First-principles data

Compound	Space group	Case	Functional	Remark	Highest Γ-point phonon frequency [cm-1]
CdS3TeZn3	P3m1, no. 156	-	GGA-PBEsol	without LO-TO splitting	331
Al3AsSb2	Pmm2, no. 25	-	r²SCAN	without LO-TO splitting	358
IrMoPtW	Pmmm, no. 47	-	HSE	without LO-TO splitting	198
BrGaI2	P-1, no. 2	-	HSE06+D3	without LO-TO splitting	300
Au4Ti	I4/m, no. 87	+0.75% axial strain in the [100] direction	r²SCAN	without LO-TO splitting	203
Ag8Mn	I4/mmm, no. 139	-	SevenNet-l3i5 (machine-learned potential)	not the ground state; without LO-TO splitting	152
AsBIn3P3	Amm2, no. 38	-	GFN1-xTB (tight binding)	without LO-TO splitting	503
AsLa4PSb2	P2/m, no. 10	-0.5% axial strain in the [001] direction	PET-OMat-S (machine-learned potential)	without LO-TO splitting	200
Cd4SSe2Te	P-4m2, no. 115	4 GPa	GGA-PBEsol	without LO-TO splitting	286
Tl2PdHgBr6	C2/m	-	GGA-PBEsol	without LO-TO splitting	253
Cu3Ni3Sn2	Fmmm	+1.5% biaxial strain in the (100) plane	GGA-PBEsol	without LO-TO splitting	250
C3Ca3Se	P-6m2, no. 187	-2.25% axial strain in the [0001] direction	B3LYP	without LO-TO splitting	1750
Au2Ba2Ge4SbSn	Amm2, no. 38	-	HSE	without LO-TO splitting	191
RhNiCu2	Fm-3m	-	PET-OMat-S (machine-learned potential)	without LO-TO splitting	239
CsCl-type InPd	-	-	r²SCAN	without LO-TO splitting	140
KAcSeTe	R3m	-	GGA-PBEsol	without LO-TO splitting	137